- gamma2-Mn5Al8 (R3m): r²SCAN cell volume per atom 14.5 Å³/atom
- C10H12Cl2N2 (P21/c, monoclinic): r²SCAN+rVV10 shifted to the HSE06 gap refractive index in the long-wavelength limit 1.84, ε∞ 3.39, refractive index n (λ = 589 nm) 1.91, static electronic birefringence 0.120, birefringence Δn at 589 nm 0.147, Abbe number 15
- C2H6KN4O4P (Fdd2, orthorhombic): HSE calculated energy gap 6.97 eV
- SnCu2CaS4 (I-42m, tetragonal): r²SCAN+SOC Eg (r2SCAN+SOC) 0.97 eV
- OsLaSi3 (I4mm, tetragonal): r²SCAN volume-normalised absorption cross-section of a small spherical particle in water over 400–700 nm 14 μm²/μm³, volume-normalised absorption cross-section of a small spherical particle in water over 700–1350 nm 4.4 μm²/μm³
- BiPt4Sr2Sb3 (P-4m2, tetragonal): r²SCAN DOS at the Fermi level 0.39 per eV per atom
- cassiterite (SnO2): r²SCAN shifted to the HSE06 gap optical absorption edge at 1 μm⁻¹ (direct transitions only) 3.62 eV, calculated absorption onset relative to the band gap 0.78 eV, optical absorption edge at 10 μm⁻¹ (direct transitions only) 4.84 eV, direct-transition absorption coefficient α(589 nm) 0.00 per μm, ideal solar conversion efficiency of a 0.5 micron thick PV cell without phonon-assisted absorption 0.7 %
- NaAcBe2H8 (P-3): r²SCAN calculated SOC-corrected minimum direct gap 4.28 eV
- SnCuNiSc (F-43m, cubic): r²SCAN (remark: metallic, and in good metals electrons carry most of the heat) electronic contribution to the thermal conductivity at 300 K (Wiedemann–Franz law) 28 W/(m K), ratio of bulk modulus to shear modulus 2.54, longitudinal wave speed cL 5.03 km/s, speed of sound (transverse waves) 2.55 km/s, mean sound speed 2.86 km/s, TD 342 K, glass limit of κ_lat 0.91 W/(m K)
- CrScSi (Pnma, orthorhombic): r²SCAN ρλ along the worst axis 68.2 ×10⁻¹⁶ Ω m²
- Au2Cu3 (C2/m, monoclinic): r²SCAN ρλ along the worst axis 9.36 ×10⁻¹⁶ Ω m²
- Zn3V2O8 (C2/c): r²SCAN EFG tensor eigenvalue Vzz for V -1.86 ×10²¹ V/m², (Vxx − Vyy)/Vzz at the V site 0.32, absolute value of eQV_zz/h at the vanadium nucleus 2.34 MHz, max. NQR freq. (V) 0.496 MHz
- Sc4AsSe2S (P2/m, monoclinic): r²SCAN λ_dip (reflectance) 540 nm, reflectance at the dip minimum 18 %
- AlGaMnSe4 (I-4, tetragonal): r²SCAN+rVV10 magnetic moment 0.00 μB/atom
- V2NbSr3O9 (P2, monoclinic): HSE calculated energy gap 1.72 eV
- PuInSc2O8 (Cmmm, orthorhombic): r²SCAN minimum plutonium–oxygen bond distance d_min 1.97 Å, minimum scandium–oxygen bond distance d_min 2.02 Å, minimum indium–oxygen bond distance d_min 2.06 Å